compound; symmetry; case; observed; theory; remark; result
NaCd₂SbTe; P-3m1; -; -; r2SCAN; -; "ρ_calc 5.44 g cm⁻³; energy above the convex hull of competing phases -5 meV atom⁻¹; cohesive energy per atom 2.11 eV per atom"
Cs2Ni3S4; P63/mmc; -; -; Boltzmann equation in r2SCAN+rVV10; -; "average lattice thermal conductivity at 300 K (r2SCAN+rVV10) 3.16 W/(m K); lattice thermal conductivity along the least conductive direction at 300 K (BTE, r2SCAN) 0.75 W/(m K); wave-like tunneling fraction of the lattice thermal conductivity at 300 K from the Boltzmann transport equation with r2SCAN 3 %; ⟨Γ/ω⟩ (phonon BTE, r2SCAN, 300 K) 1.2 %; lattice thermal conductivity anisotropy ratio κ_max/κ_min at 300 K (BTE, r2SCAN) 5.79"
SmPdP; P6₃/mmc; -; -; r2SCAN; 4f levels left out; calculated bandgap energy 0.00 eV
beta-silver bismuth selenide; -; -; AgBiSe2 (P-3m1): formation enthalpy -94.1 kJ/mol (298 K, EMF); HSE06; -; enthalpy of formation -0.31 eV per atom
Sr₄Al₆WO₁₆; I-4; -; -; r2SCAN; -; "high-frequency dielectric constant 2.62; lowest zone-centre optical mode frequency 56 cm-1; highest Γ-point phonon frequency including LO–TO splitting 982 cm-1"
RbCrSnS4; Pm; -; -; r2SCAN+rVV10, averaged at 300 K; -; direction-averaged hole mass 1.28 m₀
Ca₂PdH₄; I4/mmm; temperature: 600, bands: hse06; -; Boltzmann transport with scattering in proportion to the density of states (r2SCAN's bands fitted to HSE06's, with spin-orbit coupling); -; undoped Seebeck coefficient at 600 K (scattering rate proportional to the DOS) -271 uV/K
Li₂GeI₄; P-3m1; -; -; r2SCAN; -; volume 35.3 Å³/atom
Ba₂Ta₂O₇; Cmcm; -; -; r2SCAN+rVV10; -; "lowest zone-centre optical mode frequency 30 cm-1; highest Γ-point phonon frequency including LO–TO splitting 876 cm-1; mean infrared-active phonon frequency 44 cm-1"
BaPtSn; P213; -; -; r2SCAN; -; enthalpy of formation -0.96 eV per atom
K₂PdO₂; Immm; -; -; r2SCAN+rVV10; -; "hole density-of-states effective mass 7.55 m₀; splitting between the top two valence bands at the VBM 1.18 eV; minimum energy spacing between the highest and second-highest valence bands near the band edge 0.75 eV; abs(Ev↑ − Ev↓) 0.00 eV"
Li₂SrNF; Cmcm; -; -; r2SCAN+rVV10; without LO-TO splitting; highest-frequency Γ mode without LO–TO splitting 607 cm-1
Sr2LaNbO6; P21; -; -; r2SCAN, of the electrons alone, at long wavelengths; -; "refractive index 2.038; birefringence 0.059"
Tl2HfCl6; Fm-3m; -; -; r2SCAN+rVV10; -; CBM effective mass 2.13 m₀
SrSn₂Cl₆; P3; -; -; HSE06; -; calculated smallest direct gap 3.66 eV
Zn₂Se₄O₉; P2; -; -; r2SCAN+rVV10; -; enthalpy of formation -0.94 eV per atom